{"compound": "4H polytype of SiC (P6₃mc) with oxygen substituted for 6.25% of its silicon atoms (3.0×10²¹ dopants per cm³)", "system": "periodically repeated neutral dopants, k site coordinated by 4 C, r2SCAN lattice constants of the pristine host, site symmetry m, no SOC", "method": "DFT (r2SCAN)", "remark": "not checked against measurements; the structure may be peculiar to so small a cell; another form is close in energy, and other methods may prefer it; the valence band edge is ill-defined", "shift on doping of the fourth-lowest level into which the valence band edge splits [eV]": 0.467, "spectral weight of the fourth-lowest level into which the valence band edge splits [%]": 26}